* Sn4Fe4Ru3OsZr4 (space group P-43m): HISS ΔH_mix relative to ZrRuFeSn (P-43m) and ZrOsFeSn (P-43m) 5.427 meV per atom
* Sn4Fe4Os3RuZr4 (space group P-43m): PET-OMat-S (machine-learned potential) ΔH_mix relative to ZrRuFeSn (P-43m) and ZrOsFeSn (P-43m) -1.495 meV per atom, polycrystalline Poisson's ratio ν (Hill average) 0.276, isotropic aggregate V_P 5.194 km/s, polycrystalline shear wave velocity 2.889 km/s, elastic-constant Debye temperature T_D 378.1 K